Q: What does r2SCAN+rVV10 give for Y5SbSe5 in C2/m?
A: The real relative permittivity (n² − k²) at 633 nm is 4.0 and the absorptive part ε2 of the complex permittivity for 633 nm light is 0.96.

Q: What does r2SCAN meta-GGA give for HfTi3C2S2 in P3m1?
A: The absorptive part of the interband relative permittivity at 0.5 eV is 57, the absorptive part of the interband relative permittivity at 0.75 eV is 48, the absorptive part of the interband relative permittivity at 1 eV is 35, the absorptive part of the interband relative permittivity at 1.25 eV is 28, the absorptive part of the interband relative permittivity at 1.5 eV is 17 and the absorptive part of the interband relative permittivity at 2 eV is 12.

Q: What does r2SCAN+U give for the neodymium nickel oxide NdNiO3 in Pnma (remark: 4f levels left out)?
A: The total magnetic moment μ_tot excluding 4f electrons is 1 μB per formula unit, the magnetization μ₀M without 4f moments is 0.21 T and the degree of spin polarisation at the Fermi energy in per cent (4f moments omitted) is 100.

Q: What does r2SCAN+rVV10 give for AuNpO2(TeO3)2 in C2/m?
A: The E_above_hull is 151 meV/atom, the cohesive energy is 4.53 eV/atom, the mass density is 7.18 g/cm³ and the DFT+SOC formation energy is -1.492 eV/atom.

Q: What does r2SCAN meta-GGA give for the strontium indium silicide Sr4InSi3 in Pmm2?
A: The bare conduction-electron plasma energy Ep is 2.19 eV, the minimum Drude plasma frequency over polarization directions is 0.40 eV, the lowest plasmon frequency is 11.70 eV, the absorptance averaged over the solar spectrum in the opaque limit is 60 %, the daylight transmission at 10 nm thickness is 32 % and the width of the energy range where the principal components of Re ε differ in sign is 0.18 eV.

Q: What does r2SCAN+rVV10 shifted to the HSE06 gap give for the potassium sodium cerium sulfide K3NaCe2S6 in C2/m?
A: The calculated optical absorption onset relative to Eg is 0.11 eV, the photon energy at which the direct absorption coefficient reaches 10 μm⁻¹ is 2.69 eV, the 589 nm absorption coefficient due to k-conserving transitions is 0.00 per μm and the ideal solar cell efficiency η (thickness L = 0.5 μm, direct absorption) is 10.2 %.

Task: estimate the r2SCAN meta-GGA result for the iron germanide Fe13Ge3 in Amm2.
Answer: μ_0M_s 2.01 T and P(EF) -40 %

Task: estimate the r2SCAN meta-GGA result for the tantalum chromium boride Ta2Cr3B4 in P21/c.
Answer: absorptive part of the interband relative permittivity at 0.5 eV 98, absorptive part of the interband relative permittivity at 0.75 eV 63, absorptive part of the interband relative permittivity at 1 eV 42, absorptive part of the interband relative permittivity at 1.25 eV 30, absorptive part of the interband relative permittivity at 1.5 eV 26 and absorptive part of the interband relative permittivity at 2 eV 20

Task: estimate the r2SCAN meta-GGA result for LaPt3Zn2 in P6/mmm.
Answer: real relative permittivity (n² − k²) at 633 nm -2.3 and absorptive part ε2 of the complex permittivity for 633 nm light 18

Task: estimate the r2SCAN+rVV10 result for C24H20N6O2 in P-1.
Answer: elastic constant C44 17.9 GPa, elastic constant C55 4.2 GPa, elastic constant C66 7.8 GPa, elastic constant C14 -2.5 GPa, elastic constant C15 1.2 GPa and elastic constant C16 1.0 GPa

Task: estimate the r2SCAN meta-GGA result for intermetallic EuCo2Al9 in P6/mmm.
Answer: europium electric field gradient (Vzz) -4.68 ×10²¹ V/m², EFG asymmetry (Eu) 0.00, Eu quadrupolar coupling magnitude 102 MHz, highest zero-field quadrupole resonance frequency of the Eu nuclei 30.7 MHz, cobalt electric field gradient (Vzz) -2.69 ×10²¹ V/m² and EFG asymmetry (Co) 0.00

Q: What does r2SCAN+rVV10 give for the sodium tin bromide NaSn5Br12 in C2/m?
A: The minimum Sn–Br interatomic distance is 2.89 Å and the minimum Na–Br interatomic distance is 2.95 Å.

Q: What does r2SCAN meta-GGA give for Rb2Zn3(P2O7)2 in P21?
A: The E_above_hull is 0.0 meV/atom, the cohesive energy is 4.87 eV/atom and the mass density is 3.44 g/cm³.

Task: estimate the r2SCAN+U+rVV10 result for the rubidium potassium vanadium iodide Rb2KVI6 in R-3.
Answer: formation enthalpy -1.22 eV/atom

Task: estimate the r2SCAN meta-GGA result for the strontium palladium tin arsenide Sr3Pd4Sn2As2 in P-3m1.
Answer: average Bader volume of Sr 19.3 Å³, average Bader volume of Pd 25.9 Å³, average Bader volume of Sn 25.2 Å³ and average Bader volume of As 28.2 Å³

Task: estimate the r2SCAN meta-GGA result for HfVNi2Cu2Al2 in P-4m2.
Answer: average Hf Bader charge 1.49 e, average V Bader charge 1.05 e, average Ni Bader charge -1.50 e, average Cu Bader charge -1.11 e and average Al Bader charge 1.35 e

Task: estimate the HSE06 hybrid DFT result for C39H31NO4S in P1.
Answer: calculated bandgap energy 3.27 eV

Task: estimate the r2SCAN meta-GGA result for Cu3(P2O7)2 in P-1.
Answer: elastic constant C11 135 GPa, elastic constant C12 15.2 GPa, elastic constant C13 32.8 GPa, elastic constant C22 106 GPa, elastic constant C23 23.1 GPa and elastic constant C33 67.3 GPa

Task: estimate the r2SCAN meta-GGA result for the 99Ru Mössbauer spectrum of SrRu2Al9 in P6/mmm.
Answer: Ru isomer shift δ (vs. Ru metal) -0.12 mm/s, Mössbauer quadrupole coupling of ruthenium 0.33 mm/s, ruthenium electric field gradient (Vzz) 4.29 ×10²¹ V/m² and EFG asymmetry (Ru) 0.00

Q: What does r2SCAN+rVV10 give for C24H34O14 in P-1?
A: The hole eff. mass (11° from [111]) is 17 m_e and the hole eff. mass (13° from [1−11]) is 43 m_e.

Task: estimate the r2SCAN meta-GGA result for intermetallic TaNb6Au in Amm2.
Answer: shear modulus G 53.5 GPa, Young modulus 146 GPa, transverse contraction ratio 0.37, mass density 10.9 g/cm³, bulk modulus −V(∂P/∂V) 186 GPa and universal anisotropy factor AU 0.11

Q: What does r2SCAN shifted to the HSE06 gap give for the lithium niobium chloride Li2NbCl6 in Pnnm?
A: The long-wavelength index of refraction is 1.91, the electronic dielectric constant is 3.63, the real refractive index (589 nm) is 1.92, the optical birefringence (λ → ∞) is 0.051, the birefringence (λ = 589 nm) is 0.094 and the photon energy at which the direct absorption coefficient reaches 1 μm⁻¹ is 1.78 eV.

Q: What does r2SCAN meta-GGA give for intermetallic PdAuZn in Cm?
A: The avg. Im ε_inter for λ from 800 to 2500 nm is 25.

Task: estimate the r2SCAN meta-GGA result for intermetallic Y2RuGa3 in P63/mmc.
Answer: Ga 4p PDOS per atom integrated over occupied states 2.3 and mean energy of the filled gallium 4p states measured from the Fermi level -3.01 eV